the gas-phase protolysis Ti(CH3)Cl3 + (CH3)2NNH2 → Ti(CH3N(CH3)NH)Cl3 + CH4 | PBE0-D3(BJ)//ωB97X-D3(BJ) (remark: the same calculation in ωB97M-V missed its lab check on activation energies) | ΔH‡(298 K) relative to separated reactants on the singlet surface 25.4 kJ/mol
Cu (Fm-3m), Br randomly substituted for Cu, 5.8 per 100 lattice sites | r²SCAN on PBEsol geometries | density of states at the Fermi level 0.27 states/(eV atom)
NiCp(NO) adsorbed on Ni/Si-terminated NiSi(111) precovered with 5.2 Cl per nm², 1.16 nm² cell | r²SCAN+rVV10//rev-vdW-DF2 (remark: the same calculation in rev-vdW-DF2 missed its lab check on clean surfaces; the layer rearranges into a higher form than its reference, and a lower one may exist; the search may have missed a lower arrangement of the layer) | adsorption energy E<sub>ads</sub> (negative = bound) -2.23 eV | change in E<sub>ads</sub> with respect to the pristine surface (positive = less strongly bound) 1.04 eV
anatase TiO2 (I41/amd), vacancy of Ti, net spin 1 μB at charge -3 and 0 μB at charge -4 | r²SCAN (remark: one charge is never the lowest (negative U); from an extrapolated curve; such values missed their lab check) | Franck–Condon energy E<sub>FC</sub> in final charge state -3, from the ground-state geometry of initial charge state -4 0.90 eV | S (q = -3, from the q = -4 geometry) 19